Relaxed structures from a DFT study of interstitial O near the interface of SiO2 on the polar faces of GaN

They can include metastable forms and reference structures, such as a clean host or a free molecule. Learned potentials proposed many of the starting structures, and made any amorphous part.

A periodic cell (Ga79H6N75O74Si33), relaxed in r2SCAN:
267
Lattice="11.4786 0 0 -0.4415 11.4701 0 0.483 -0.349 25.1699" pbc="T T T"
N 2.301 8.865 0.438
N 8.461 7.205 0.505
N 4.592 11.123 0.602
N 9.38 4.191 0.701
N 6.248 4.891 0.75
N 3.221 5.746 0.717
N 0.118 6.492 0.716
N 5.41 8.021 0.685
N 1.89 0.477 0.846
N 1.008 3.481 0.849
N 10.708 9.574 0.827
N 7.72 10.363 0.847
N 10.312 1.198 0.906
N 7.195 1.934 0.899
N 4.107 2.733 0.966
Ga 4.072 9.358 1.219
Ga 8.014 5.441 1.27
Ga 1.878 7.076 1.265
Ga 10.252 7.745 1.252
Ga 7.2 8.554 1.321
Ga 1.026 10.105 1.319
Ga 6.756 0.122 1.385
Ga 3.718 0.893 1.353
Ga 8.975 2.44 1.438
Ga 2.76 4.008 1.437
Ga 11.121 4.751 1.362
Ga 4.996 6.213 1.373
Ga 0.562 1.715 1.499
Ga 5.877 3.195 1.526
Ga 9.453 10.899 1.496
N 1.894 7.055 3.249
N 10.246 7.783 3.243
N 4.088 9.325 3.22
N 6.747 0.127 3.346
N 3.675 0.897 3.332
N 11.142 4.731 3.32
N 8.055 5.502 3.259
N 4.982 6.263 3.314
N 7.186 8.542 3.276
N 1.017 10.079 3.281
N 0.579 1.685 3.42
N 8.947 2.444 3.39
N 5.863 3.198 3.439
N 2.762 3.986 3.369
N 9.414 10.852 3.419
Ga 3.211 5.779 3.948
Ga 0.115 6.531 3.903
Ga 8.502 7.268 3.937
Ga 5.41 8.057 3.922
Ga 2.344 8.824 3.93
Ga 10.738 9.547 3.947
Ga 1.908 0.384 3.966
Ga 10.284 1.176 4.025
Ga 7.186 1.906 4.01
Ga 4.079 2.687 4.003
Ga 0.995 3.482 3.997
Ga 9.371 4.247 3.964
Ga 6.311 5.004 3.981
Ga 7.631 10.32 3.971
Ga 4.54 11.086 3.961
N 1.89 0.383 5.92
N 7.168 1.916 5.946
N 0.993 3.464 5.928
N 9.365 4.247 5.916
N 6.298 5.005 5.929
N 3.223 5.766 5.894
N 0.121 6.525 5.877
N 8.5 7.279 5.901
N 5.421 8.053 5.896
N 2.346 8.831 5.893
N 10.743 9.558 5.901
N 7.63 10.324 5.928
N 4.541 11.091 5.926
N 10.281 1.164 5.971
N 4.072 2.695 5.953
Ga 8.934 2.452 6.536
Ga 11.144 4.734 6.529
Ga 1.901 7.041 6.504
Ga 10.265 7.792 6.538
Ga 9.409 10.82 6.547
Ga 6.75 0.129 6.571
Ga 3.647 0.894 6.557
Ga 0.59 1.673 6.566
Ga 5.853 3.218 6.556
Ga 2.746 3.997 6.556
Ga 8.047 5.512 6.591
Ga 4.978 6.275 6.572
Ga 7.182 8.548 6.573
Ga 4.107 9.312 6.574
Ga 1.011 10.082 6.576
N 1.924 7.043 8.433
N 6.76 0.134 8.53
N 3.638 0.898 8.509
N 0.601 1.664 8.523
N 8.915 2.447 8.463
N 5.839 3.225 8.505
N 2.714 4.008 8.498
N 11.138 4.713 8.472
N 4.981 6.272 8.538
N 10.255 7.795 8.494
N 7.192 8.553 8.541
N 4.122 9.312 8.55
N 9.428 10.806 8.498
N 8.024 5.507 8.557
N 1.011 10.088 8.555
Ga 10.263 1.169 9.018
Ga 0.155 6.519 8.999
Ga 7.159 1.945 9.134
Ga 4.044 2.725 9.066
Ga 9.367 4.215 9.118
Ga 2.33 8.792 9.145
Ga 4.54 11.128 9.13
Ga 1.902 0.393 9.23
Ga 0.972 3.454 9.183
Ga 6.253 4.982 9.239
Ga 3.208 5.77 9.182
Ga 8.505 7.28 9.203
Ga 5.454 8.025 9.212
Ga 10.742 9.541 9.21
Ga 7.669 10.337 9.174
N 10.226 1.179 10.895
N 3.98 2.756 10.949
N 0.219 6.518 10.865
N 9.351 4.198 11.049
N 7.119 1.954 11.085
N 3.217 5.764 11.107
N 2.367 8.795 11.094
N 7.735 10.362 11.124
N 4.53 11.148 11.115
N 0.897 3.422 11.205
N 8.502 7.262 11.189
N 5.48 8.05 11.235
N 1.923 0.403 11.285
N 6.199 4.955 11.255
N 10.784 9.483 11.255
Ga 4.121 9.339 11.489
Ga 11.101 4.83 11.587
Ga 6.793 0.157 11.704
Ga 3.74 1.044 11.746
Ga 0.427 1.568 11.712
Ga 8.916 2.416 11.665
Ga 5.71 3.115 11.727
Ga 10.344 7.589 11.667
Ga 9.534 10.906 11.686
Ga 2.711 3.995 11.795
Ga 8.008 5.433 11.752
Ga 1.885 6.997 11.792
Ga 7.265 8.616 11.9
Ga 1.092 10.033 11.92
Ga 4.9 6.271 11.97
O 10.63 5.991 13.048
O 10.974 0.348 13.191
O 4.861 2.028 13.208
H 2.723 3.934 13.319
H 1.667 6.945 13.3
O 8.956 2.017 13.435
O 6.655 -0.142 13.451
O 8.176 5.199 13.533
O 7.398 8.945 13.696
O 1.473 9.781 13.665
O 4.764 6.427 13.795
Si 9.582 5.544 14.215
Si 9.833 0.946 14.258
Si 7.082 10.374 14.408
O 8.513 11.131 14.737
Si 4.937 2.41 14.81
O 6.038 3.625 14.859
O 3.59 10.625 14.926
O 3.09 8.075 14.983
Si 2.379 9.528 14.959
O 10.117 4.29 15.051
Si 3.895 6.683 15.137
O 9.517 6.875 15.14
O 3.488 2.897 15.334
O 2.811 5.47 15.322
O 10.567 1.697 15.485
O 0.965 3.502 15.713
O 6.125 10.253 15.725
O 5.427 1.199 15.751
Si 2.482 4.014 15.944
Si 10.879 3.215 15.979
O 7.3 5.861 15.979
Si 4.747 11.075 15.978
Si 6.749 4.318 16.142
Si 8.477 6.946 16.344
O 1.543 9.728 16.312
O 4.759 6.789 16.553
O 7.892 3.337 16.718
O 8.171 8.466 16.77
O 10.506 9.858 16.859
O 5.596 4.434 17.282
O 10.331 3.328 17.519
O 2.639 4.102 17.526
Si 9.066 9.596 17.55
Si 0.51 9.68 17.528
O 4.214 10.795 17.479
O 9.027 6.2 17.736
O 8.109 10.903 17.709
Si 5.24 5.917 17.851
O 10.325 6.982 17.864
Si 8.794 3.173 18.065
O 0.713 8.303 18.361
O 0.818 10.927 18.541
O 6.599 6.387 18.683
O 8.536 1.775 18.797
Si 2.732 4.859 18.933
O 4.062 5.801 18.938
Si 4.856 -0.198 19.017
Si 7.994 0.268 18.994
O 6.403 0.232 19.142
Si 8.086 5.885 19.111
O 9.456 9.251 19.082
O 8.316 4.291 19.17
O 1.448 5.8 19.195
O 3.976 1.144 19.282
Si 1.02 7.309 19.604
O 2.887 3.647 19.971
O 4.008 10.028 20.001
Si 1.174 -0.12 20.11
Si 3.144 2.097 20.312
O 2.336 7.947 20.317
O 1.676 1.391 20.398
O 8.657 6.657 20.377
Si 9.439 10.149 20.429
O 8.13 11.088 20.37
O 10.684 11.163 20.598
O 11.279 7.196 20.69
Si 2.873 9.333 20.947
O 1.642 10.378 21.018
Si 9.799 7.396 21.283
O 9.463 8.965 21.518
O 4.028 2.22 21.657
O 5.367 0.039 22.33
O 3.262 8.964 22.492
Si 4.859 1.479 22.807
O 9.641 6.741 22.785
O 5.75 8.954 23.398
O 4.923 4.463 23.512
O 11.063 4.601 23.542
O 1.128 7.655 23.512
O 6.068 2.234 23.59
O 9.782 2.233 23.615
O 8.369 4.421 23.633
O 2.331 5.041 23.558
O 6.975 6.558 23.648
O 1.122 1.204 23.735
O 7.794 -0.252 23.803
O 4.282 6.908 23.795
O 8.331 8.628 23.845
Si 2.288 8.716 23.783
Ga 5.606 10.692 23.776
O 9.916 10.653 23.827
O 3.701 1.04 23.931
Ga 0.77 5.904 23.923
Si 8.533 7.04 23.929
O 1.627 10.211 23.874
Si 9.797 3.772 24.047
Ga 6.61 4.006 23.974
Ga 10.857 0.895 24.099
Si 3.78 5.382 24.089
Si 5.739 7.557 24.084
Si 8.451 10.166 24.246
Si 2.314 0.289 24.254
H 7.646 1.555 25.042
H 1.5 3.077 24.995
H 11.136 9.348 24.98
H 4.67 2.408 25.121

A periodic cell (Ga79H6N75O74Si33, charge +1, net moment 1 μB), relaxed in r2SCAN:
267
Lattice="11.4786 0 0 -0.4415 11.4701 0 0.483 -0.349 25.1699" pbc="T T T"
N 2.292 8.877 0.448
N 8.463 7.211 0.513
N 4.598 11.117 0.599
N 9.382 4.195 0.696
N 6.249 4.892 0.743
N 3.22 5.751 0.708
N 0.119 6.499 0.718
N 5.41 8.023 0.681
N 1.007 3.486 0.846
N 10.707 9.578 0.832
N 7.726 10.361 0.84
N 1.89 0.478 0.853
N 10.314 1.201 0.903
N 7.197 1.936 0.894
N 4.105 2.735 0.956
Ga 4.074 9.359 1.221
Ga 3.723 0.894 1.343
Ga 8.014 5.441 1.267
Ga 1.88 7.077 1.267
Ga 10.251 7.751 1.257
Ga 7.198 8.559 1.324
Ga 1.018 10.114 1.337
Ga 6.763 0.123 1.378
Ga 8.976 2.444 1.431
Ga 2.761 4.012 1.429
Ga 11.12 4.754 1.36
Ga 4.997 6.213 1.367
Ga 0.561 1.722 1.499
Ga 5.877 3.196 1.519
Ga 9.452 10.904 1.496
N 1.894 7.059 3.247
N 10.246 7.788 3.244
N 4.086 9.328 3.217
N 6.748 0.132 3.339
N 3.675 0.903 3.325
N 11.141 4.737 3.317
N 8.054 5.506 3.255
N 4.981 6.267 3.308
N 7.185 8.547 3.276
N 1.015 10.085 3.289
N 0.578 1.692 3.419
N 8.947 2.45 3.385
N 5.862 3.202 3.433
N 2.761 3.99 3.363
N 9.412 10.858 3.418
Ga 3.212 5.781 3.943
Ga 0.115 6.534 3.901
Ga 8.501 7.27 3.933
Ga 5.409 8.059 3.917
Ga 2.344 8.827 3.928
Ga 10.734 9.552 3.947
Ga 1.909 0.393 3.962
Ga 10.283 1.183 4.021
Ga 7.185 1.911 4.003
Ga 4.078 2.692 3.996
Ga 0.995 3.489 3.993
Ga 9.37 4.251 3.96
Ga 6.31 5.007 3.975
Ga 7.629 10.326 3.966
Ga 4.54 11.092 3.953
N 1.888 0.393 5.916
N 7.165 1.926 5.941
N 4.069 2.705 5.948
N 0.99 3.474 5.926
N 9.363 4.255 5.913
N 6.296 5.011 5.924
N 3.222 5.771 5.89
N 0.119 6.531 5.873
N 8.497 7.284 5.898
N 5.419 8.057 5.89
N 2.343 8.836 5.889
N 10.739 9.565 5.898
N 7.627 10.332 5.922
N 4.538 11.1 5.917
N 10.278 1.174 5.968
Ga 3.644 0.904 6.549
Ga 8.929 2.462 6.534
Ga 11.139 4.742 6.528
Ga 1.898 7.045 6.497
Ga 10.262 7.798 6.531
Ga 9.405 10.829 6.539
Ga 6.747 0.139 6.562
Ga 0.586 1.684 6.561
Ga 5.849 3.227 6.553
Ga 2.743 4.004 6.555
Ga 8.043 5.517 6.589
Ga 4.975 6.281 6.568
Ga 7.179 8.555 6.563
Ga 4.106 9.321 6.562
Ga 1.007 10.091 6.566
N 1.92 7.045 8.425
N 6.755 0.145 8.519
N 3.635 0.91 8.499
N 0.596 1.677 8.517
N 8.91 2.46 8.463
N 5.834 3.237 8.503
N 2.709 4.016 8.498
N 11.131 4.721 8.474
N 4.978 6.278 8.534
N 10.254 7.8 8.485
N 7.19 8.561 8.529
N 4.122 9.321 8.534
N 1.008 10.098 8.542
N 9.426 10.817 8.488
N 8.018 5.512 8.556
Ga 10.259 1.179 9.009
Ga 0.152 6.525 8.999
Ga 7.153 1.954 9.128
Ga 4.041 2.733 9.065
Ga 9.362 4.225 9.127
Ga 2.331 8.797 9.12
Ga 4.535 11.137 9.115
Ga 1.899 0.405 9.214
Ga 0.968 3.465 9.185
Ga 6.249 4.991 9.246
Ga 3.206 5.777 9.18
Ga 8.504 7.286 9.191
Ga 5.452 8.033 9.199
Ga 10.738 9.547 9.193
Ga 7.665 10.346 9.157
N 10.22 1.192 10.887
N 0.216 6.527 10.866
N 3.975 2.766 10.95
N 7.109 1.965 11.079
N 9.343 4.214 11.066
N 3.213 5.772 11.106
N 2.368 8.798 11.061
N 7.73 10.374 11.104
N 4.52 11.159 11.095
N 0.889 3.438 11.211
N 8.501 7.271 11.166
N 5.474 8.061 11.217
N 10.778 9.492 11.233
N 1.916 0.418 11.265
N 6.191 4.969 11.272
Ga 4.116 9.351 11.469
Ga 11.092 4.85 11.605
Ga 6.784 0.164 11.685
Ga 3.734 1.05 11.737
Ga 0.421 1.58 11.698
Ga 8.907 2.424 11.658
Ga 5.703 3.124 11.735
Ga 10.337 7.602 11.663
Ga 9.526 10.913 11.668
Ga 2.707 4.005 11.796
Ga 8.001 5.457 11.768
Ga 1.883 7.014 11.783
Ga 7.262 8.622 11.865
Ga 1.088 10.043 11.86
Ga 4.888 6.297 11.976
O 10.618 6.047 13.058
O 10.951 0.332 13.179
O 4.858 2.023 13.213
H 2.734 3.942 13.321
H 1.682 6.97 13.295
O 6.621 -0.182 13.421
O 8.928 2.006 13.422
O 8.162 5.313 13.559
O 1.536 9.779 13.585
O 7.424 8.929 13.657
O 4.696 6.553 13.791
Si 9.807 0.934 14.237
Si 9.585 5.588 14.24
Si 7.071 10.346 14.367
O 8.477 11.13 14.719
Si 4.942 2.397 14.819
O 6.027 3.629 14.86
Si 2.371 9.559 14.919
O 3.609 10.61 14.928
O 10.111 4.261 14.974
O 2.97 8.076 15.132
Si 3.852 6.71 15.163
O 2.808 5.457 15.306
O 9.597 6.843 15.267
O 3.493 2.879 15.357
O 10.555 1.675 15.464
O 0.955 3.482 15.643
O 6.126 10.208 15.687
O 5.429 1.178 15.761
Si 10.867 3.201 15.924
Si 2.463 4 15.912
O 7.338 5.844 16.023
Si 4.773 11.047 15.977
Si 6.756 4.309 16.145
O 1.426 9.944 16.177
Si 8.486 6.953 16.423
O 4.745 6.781 16.56
O 8.155 8.534 16.636
O 7.886 3.288 16.678
O 10.295 10.166 16.68
O 5.603 4.428 17.287
Si 0.299 9.97 17.272
Si 8.898 9.741 17.425
O 10.33 3.331 17.468
O 2.532 4.116 17.501
O 4.289 10.709 17.489
O 7.908 10.98 17.678
Si 5.247 5.913 17.855
O 9.082 6.482 17.851
O 0.142 8.344 17.855
Si 8.792 3.189 18.027
O 0.716 10.938 18.484
O 1.294 8.107 18.581
O 6.574 6.417 18.692
O 8.524 1.815 18.822
Si 2.784 4.725 18.946
O 4.041 5.748 18.921
O 9.419 9.311 18.911
Si 7.931 0.33 19.025
Si 8.114 5.956 19.042
Si 4.428 11.156 19.041
O 8.329 4.351 19.064
O 6.352 0.277 19.248
O 3.885 0.94 19.299
O 1.488 5.56 19.471
O 2.995 3.468 19.887
Si 1.202 7.055 19.938
O 4.063 9.877 20.012
Si 1.16 -0.21 20.092
Si 3.154 1.948 20.335
Si 9.414 10.109 20.337
O 8.13 11.076 20.331
O 8.625 6.581 20.433
O 1.673 1.273 20.474
O 2.486 7.723 20.623
O 10.679 11.075 20.578
O 11.258 7.134 20.675
O 1.628 10.178 20.862
Si 2.944 9.249 21.014
Si 9.76 7.334 21.296
O 9.435 8.91 21.401
O 4.041 2.141 21.659
O 5.408 0.011 22.325
O 3.296 9.068 22.591
Si 4.884 1.436 22.82
O 9.669 6.741 22.815
O 5.797 8.938 23.376
O 4.926 4.457 23.506
O 11.072 4.602 23.538
O 2.337 5.047 23.541
O 1.156 7.649 23.487
O 6.07 2.223 23.598
O 9.793 2.234 23.607
O 8.374 4.415 23.625
O 1.136 1.226 23.743
O 6.993 6.554 23.658
O 7.804 -0.251 23.804
O 4.293 6.909 23.781
O 8.369 8.634 23.821
Si 2.272 8.739 23.828
Ga 5.623 10.664 23.782
O 9.931 10.658 23.813
O 3.721 0.981 23.934
Ga 0.779 5.902 23.938
Si 8.543 7.047 23.945
O 1.556 10.214 23.882
Si 9.803 3.772 24.04
Ga 6.615 4.004 23.966
Ga 10.868 0.9 24.095
Si 3.786 5.384 24.078
Si 5.751 7.55 24.079
Si 8.467 10.169 24.239
Si 2.307 0.285 24.265
H 7.647 1.556 25.037
H 1.495 3.077 24.993
H 11.137 9.359 24.986
H 4.672 2.416 25.111

A periodic cell (Ga79H6N75O74Si33, charge +1, net moment 1 μB), relaxed in r2SCAN:
267
Lattice="11.4786 0 0 -0.4415 11.4701 0 0.483 -0.349 25.1699" pbc="T T T"
N 2.285 8.863 0.42
N 8.442 7.217 0.513
N 4.59 11.116 0.605
N 9.371 4.193 0.695
N 3.208 5.741 0.712
N 0.106 6.491 0.712
N 5.392 8.018 0.683
N 1.878 0.463 0.843
N 0.999 3.477 0.845
N 6.239 4.889 0.75
N 10.699 9.572 0.82
N 7.715 10.356 0.836
N 10.305 1.195 0.901
N 7.189 1.932 0.898
N 4.097 2.733 0.97
Ga 10.24 7.746 1.25
Ga 4.057 9.355 1.215
Ga 3.71 0.89 1.342
Ga 8.004 5.441 1.267
Ga 1.869 7.073 1.257
Ga 7.18 8.558 1.328
Ga 1.015 10.097 1.318
Ga 6.754 0.12 1.382
Ga 8.968 2.44 1.43
Ga 2.749 4.005 1.437
Ga 11.111 4.747 1.358
Ga 4.984 6.208 1.37
Ga 0.554 1.711 1.494
Ga 5.87 3.191 1.525
Ga 9.445 10.897 1.49
N 1.886 7.056 3.241
N 10.238 7.784 3.239
N 4.078 9.325 3.215
N 6.742 0.128 3.342
N 3.668 0.898 3.325
N 11.135 4.732 3.316
N 8.048 5.503 3.255
N 4.974 6.263 3.311
N 7.176 8.544 3.278
N 1.01 10.078 3.277
N 0.573 1.686 3.415
N 8.942 2.446 3.384
N 5.857 3.198 3.438
N 2.754 3.986 3.369
N 9.406 10.853 3.413
Ga 3.203 5.779 3.943
Ga 0.108 6.531 3.896
Ga 8.495 7.268 3.932
Ga 5.4 8.057 3.918
Ga 2.336 8.823 3.925
Ga 10.73 9.547 3.941
Ga 1.902 0.385 3.959
Ga 10.278 1.178 4.019
Ga 7.181 1.907 4.005
Ga 4.072 2.686 3.997
Ga 0.987 3.482 3.993
Ga 9.364 4.248 3.959
Ga 6.304 5.004 3.977
Ga 7.625 10.323 3.967
Ga 4.533 11.087 3.952
N 1.885 0.388 5.914
N 7.163 1.922 5.943
N 4.066 2.7 5.949
N 0.986 3.47 5.925
N 9.361 4.252 5.911
N 6.293 5.009 5.925
N 3.218 5.769 5.891
N 0.116 6.528 5.871
N 8.495 7.282 5.896
N 5.415 8.056 5.891
N 2.34 8.834 5.887
N 10.737 9.562 5.895
N 7.625 10.329 5.923
N 4.535 11.097 5.918
N 10.276 1.17 5.966
Ga 3.642 0.9 6.55
Ga 8.928 2.459 6.534
Ga 11.137 4.739 6.527
Ga 1.895 7.044 6.497
Ga 10.26 7.796 6.529
Ga 9.404 10.826 6.539
Ga 6.745 0.135 6.563
Ga 0.584 1.679 6.56
Ga 5.847 3.223 6.552
Ga 2.74 4.001 6.553
Ga 8.042 5.515 6.588
Ga 4.973 6.278 6.567
Ga 7.177 8.553 6.563
Ga 4.102 9.319 6.564
Ga 1.005 10.088 6.566
N 1.921 7.047 8.425
N 6.756 0.143 8.521
N 3.636 0.907 8.502
N 0.598 1.673 8.516
N 8.912 2.458 8.462
N 5.835 3.233 8.502
N 2.71 4.013 8.496
N 11.132 4.719 8.473
N 4.98 6.276 8.533
N 10.256 7.8 8.484
N 7.191 8.56 8.528
N 4.121 9.32 8.538
N 1.009 10.095 8.544
N 9.427 10.814 8.489
N 8.022 5.511 8.553
Ga 10.261 1.176 9.01
Ga 0.153 6.523 8.996
Ga 7.156 1.952 9.13
Ga 4.043 2.731 9.064
Ga 9.364 4.223 9.127
Ga 2.33 8.797 9.128
Ga 4.538 11.136 9.12
Ga 1.9 0.403 9.217
Ga 0.969 3.461 9.184
Ga 6.254 4.987 9.24
Ga 3.206 5.775 9.174
Ga 8.505 7.285 9.191
Ga 5.454 8.031 9.197
Ga 10.74 9.546 9.196
Ga 7.667 10.344 9.159
N 10.224 1.191 10.887
N 3.98 2.765 10.95
N 0.221 6.526 10.863
N 7.116 1.964 11.08
N 9.348 4.212 11.066
N 3.217 5.771 11.1
N 2.37 8.801 11.075
N 7.735 10.372 11.106
N 4.528 11.158 11.105
N 0.894 3.435 11.209
N 8.506 7.272 11.167
N 5.481 8.061 11.213
N 10.785 9.491 11.24
N 1.922 0.417 11.266
N 6.202 4.965 11.26
Ga 4.123 9.348 11.47
Ga 11.098 4.847 11.602
Ga 6.793 0.165 11.692
Ga 3.738 1.052 11.736
Ga 0.425 1.578 11.703
Ga 8.913 2.422 11.662
Ga 5.71 3.125 11.733
Ga 10.342 7.6 11.663
Ga 9.532 10.914 11.668
Ga 2.711 4.005 11.794
Ga 8.008 5.457 11.767
Ga 1.886 7.01 11.78
Ga 7.267 8.622 11.872
Ga 1.092 10.047 11.88
Ga 4.901 6.289 11.952
O 10.63 6.041 13.054
O 10.978 0.346 13.175
O 4.871 2.046 13.216
H 2.734 3.948 13.32
H 1.682 6.966 13.293
O 6.659 -0.154 13.436
O 8.947 2.005 13.427
O 8.17 5.33 13.559
O 1.517 9.819 13.62
O 7.424 8.938 13.664
O 4.742 6.508 13.767
Si 9.835 0.94 14.24
Si 9.598 5.586 14.238
Si 7.098 10.36 14.379
O 8.522 11.121 14.723
Si 4.958 2.426 14.82
O 6.047 3.653 14.866
Si 2.406 9.566 14.915
O 3.627 10.637 14.92
O 10.108 4.25 14.966
O 3.038 8.091 15.036
Si 3.898 6.718 15.127
O 2.84 5.483 15.312
O 9.639 6.837 15.271
O 3.509 2.906 15.364
O 10.584 1.678 15.469
O 0.966 3.511 15.633
O 6.153 10.241 15.703
O 5.448 1.206 15.757
Si 10.882 3.211 15.925
Si 2.475 4.027 15.913
O 7.382 5.857 16.034
Si 4.792 11.077 15.971
Si 6.773 4.331 16.153
O 1.514 9.844 16.241
Si 8.532 6.967 16.427
O 4.805 6.837 16.506
O 8.223 8.557 16.62
O 7.883 3.299 16.703
O 10.428 10.101 16.729
O 5.606 4.478 17.279
Si 0.433 10.106 17.348
Si 8.995 9.73 17.434
O 10.339 3.35 17.466
O 2.515 4.148 17.503
O 4.289 10.748 17.476
O 8.05 11.01 17.67
Si 5.272 5.98 17.819
O 9.117 6.513 17.867
Si 8.806 3.211 18.043
O 0.682 7.544 18.267
O 1.223 -0.177 18.382
O 0.583 8.896 18.553
O 6.595 6.463 18.669
O 8.545 1.839 18.845
O 4.032 5.868 18.848
Si 2.86 4.753 18.932
O 9.459 9.269 18.926
Si 8.01 0.326 19.019
Si 8.126 5.995 19.046
Si 4.483 11.147 19.037
O 8.349 4.388 19.072
O 6.429 0.219 19.21
O 3.967 0.934 19.365
O 1.545 5.463 19.569
O 3.287 3.516 19.819
Si 1.089 6.961 19.852
Si 1.219 -0.016 20.026
O 4.107 9.844 19.961
Si 3.251 2.011 20.335
O 2.297 7.881 20.33
Si 9.505 10.116 20.325
O 8.207 11.072 20.328
O 1.71 1.47 20.434
O 8.588 6.643 20.445
O 10.75 11.13 20.488
O 11.234 6.987 20.738
O 1.729 10.405 20.795
Si 2.894 9.291 20.898
Si 9.758 7.332 21.32
O 9.569 8.935 21.413
O 4.056 2.186 21.708
O 5.377 0.012 22.341
O 3.223 8.956 22.455
Si 4.884 1.444 22.849
O 9.634 6.739 22.834
O 5.721 8.939 23.389
O 4.914 4.442 23.517
O 11.055 4.593 23.529
O 2.32 5.033 23.547
O 1.118 7.64 23.482
O 6.081 2.212 23.629
O 9.78 2.227 23.61
O 8.358 4.409 23.627
O 1.127 1.203 23.731
O 6.962 6.554 23.661
O 7.79 -0.251 23.8
O 4.265 6.894 23.782
O 8.32 8.64 23.798
Si 2.269 8.71 23.767
O 1.613 10.209 23.837
Ga 5.611 10.669 23.792
O 9.918 10.651 23.813
Ga 0.759 5.892 23.928
O 3.716 1.004 23.959
Si 9.787 3.766 24.039
Ga 6.605 3.998 23.977
Si 8.508 7.054 23.951
Ga 10.859 0.894 24.095
Si 3.77 5.367 24.084
Si 5.719 7.546 24.083
Si 8.451 10.168 24.235
Si 2.309 0.278 24.255
H 7.633 1.555 25.042
H 1.493 3.073 24.991
H 11.126 9.348 24.974
H 4.662 2.417 25.125
